We ran MACE-MPA-0 (machine-learned potential) on Mg3Zn3B2N6 (space group I4mm, No. 107) and found that its volume is 10.8 A^3/atom.
We ran PET-MAD-S 1.6 (machine-learned potential) on the (10-10) surface of Ca3PtAl3Sn2 (space group P-62m) (12.5 Å film) and found that its E_surf is 0.92 J m⁻².
When Al5AsTe2Se2 (space group Immm, No. 71) is calculated with LDA, the electronic DOS in a window of about ±0.4 eV centered on the Fermi energy is 0.335 states/eV per atom.
We ran PBEsol+DMFT on the Te_S[0] defect (site 6 of 7) in Mo2V2S7Te (space group P3m1, No. 156) (calculated in a cell of 36 atoms) and found that its largest screened d-shell local moment in the paramagnetic phase is 0.518 Bohr magnetons and its max. instantaneous d moment is 1.833 Bohr magnetons.
When the Mn_Al defect in D03 Cu3Al (site fraction 1/8) is calculated with r2SCAN+rVV10, the electronic DOS in a window of about ±0.4 eV centered on the Fermi energy is 0.274 states/eV per atom, the spin polarisation of the electronic states near the Fermi level is -5.57 %, the cell spin magnetic moment is 4.367 Bohr magnetons and the maximum local spin moment is 4.073 Bohr magnetons.
When a (110) film of VFe2Pt3 (~8 Å slab cut parallel to {110} of the tetragonal parent structure, with Os occupying the outermost Fe sites) is calculated with r2SCAN (remark: doubtful), the work function is 5.06 eV.
When a (11-20) film of Ni2Ga2Al (about 8 Å thick (on the ordered crystal's own axes), with In for the outermost Al) is calculated with r2SCAN, the electronic DOS in a window of about ±0.2 eV centered on the Fermi energy is 0.406 states/eV per atom.
We ran HSE06 on the As_Sn defect in A15 V3Sn (space group Pm-3n, No. 223) (site fraction 1/8) (remark: doubtful: it includes the strain energy of another functional's geometry) and found that its energy of substitution is -1.85 eV.